Task: estimate the r2SCAN ΔSCF on r2SCAN+rVV10 geometries result for a surface Ti atom (bonded to 8 Si, and to Cl and Al of the adsorbate; 0.1 Å above the adsorbate-free surface's top heavy atom) beside reacted AlMeCl2 (inserted into a surface bond) on bare C54-TiSi2(001) (coverage 0.64 per nm²) (remark: its lab check passed, but had no case like this; the thin slab distorts; the surface is metastable, as it has a lower form; other products may be lower).
Answer: binding energy offset of the titanium 2p3/2 photoemission peak from the substrate's own peak 0.81 eV, Ti 2p3/2 core-level shift excluding final-state screening, relative to the same line of the substrate 1.25 eV and relaxation contribution to the Ti 2p3/2 chemical shift with respect to the substrate peak -0.44 eV

Task: estimate the RPBE ΔSCF on r2SCAN+rVV10 geometries result for a surface Ti atom (bonded to 5 N, and to Si of the adsorbate; 0.1 Å below the adsorbate-free surface's top heavy atom) beside intact adsorbed SiI4 on clean TiN(100) slab (0.86 nm⁻² coverage) (remark: its lab check passed, but had no case like this; partly dissociated, with a bond stretched by over 18%; at best metastable, as a reacted form is lower).
Answer: binding energy offset of the titanium 2p3/2 photoemission peak from the substrate's own peak -0.12 eV

Task: estimate the r2SCAN ΔSCF on r2SCAN+rVV10 geometries result for a Ti atom (in C3H8O2Ti; bonded to 2 O, and to 2 O of the surface) of the adsorbed product of the step (O)2Ti(OiPr)2* + H2O → (O)2Ti(OH)(OiPr)* + iPrOH (earlier: Ti(OiPr)4 binds at O-H and loses OiPr as iPrOH, then the grafted group loses OiPr as iPrOH to another O-H) on hydroxylated anatase TiO2(001), with 4.7 terminal OH per nm² (coverage 0.78 per nm²) (remark: its lab check passed, but had no case like this; the real surface's full reconstruction is left out; the product may have lower forms; less sure for a transition metal in a compound).
Answer: binding energy offset of the titanium 2p3/2 photoemission peak from the substrate's own peak -0.72 eV, Ti 2p3/2 core-level shift excluding final-state screening, relative to the same line of the substrate -1.37 eV and relaxation contribution to the Ti 2p3/2 chemical shift with respect to the substrate peak 0.65 eV